Simulation summary

[r2SCAN meta-GGA] Ti4MoNi3 (Im-3m): volume per atom = 13.9 Å3/atom
[r2SCAN meta-GGA] La3Sc2AlO9 (#165): volume per atom = 12.5 Å3/atom
[r²SCAN+U] HfTi2O5 (#14): volume per atom = 11.1 Å3/atom
[r²SCAN+U] YMnO2(BO3) (#12): volume per atom = 10.8 Å3/atom
[r2SCAN meta-GGA] Cu3SiO3 (#26): volume per atom = 13.3 Å3/atom
[DFT (PBEsol)] Nb2Fe (#47): volume per atom = 15.1 Å3/atom
[r²SCAN+rVV10] MnRu2Se5 (#4): volume per atom = 18.9 Å3/atom
[r2SCAN meta-GGA] CsBeVS3 (#63): volume per atom = 22.1 Å3/atom
[r2SCAN meta-GGA] LaZnO2 (#99): volume per atom = 14.8 Å3/atom
[r2SCAN meta-GGA] TiNb2Al (#225): volume per atom = 17.2 Å3/atom
[r²SCAN+rVV10] wurtzite GaSb: volume per atom = 28.4 Å3/atom
[r2SCAN meta-GGA] Sr3ScInSb4 (#31): volume per atom = 35.0 Å3/atom